Simulation summary

Al3GaGe2O10 in Pnn2, No. 34 was studied in DFT (PBEsol), where its strong-absorption onset (α = 10 μm⁻¹) equals 5.104 eV, its reflectance R at λ = 589 nm equals 8.596 %, its RI at 589 nm equals 1.830, its imaginary part of the refractive index at 589 nm equals 0.000, its RI at 193 nm equals 2.070 and its imaginary part of the refractive index at 193 nm equals 0.475.